Simulation summary

Formula  System  Method  Remark  NQCC C_Q for ¹⁷O [MHz]  Quadrupole asymmetry parameter η
amorphous InGaZnO4 of low density (4.75 g/cm³)  O atom (bonded to 1 Ga and 2 Zn; 3.02 Å from the defect) at an O vacancy holding one H (charge -1; as H on metal; the missing O was bonded to 2 In and 1 Zn; nearest metals Zn at 1.8 Å, In at 2.3 Å, In at 2.3 Å, Ga at 3.2 Å and Ga at 3.7 Å)  r²SCAN  such values missed their lab check; a learned potential made the glass; metals trap two of the electrons, and in HSE06 such forms are almost never as stable as charge +1  5.67  0.30